DFT results

Crystal	Symmetry	Method	Field gradient Vzz (Sb) [×10²¹ V/m²]	Field gradient's asymmetry (Sb)	Quadrupole coupling size (Sb) [MHz]	Highest NQR line (Sb) [MHz]	Field gradient Vzz (Se) [×10²¹ V/m²]	Field gradient's asymmetry (Se)
K8Sb2Se	Immm	r2SCAN+rVV10	-6.11	0.16	80.3	24.0	7.08	0.20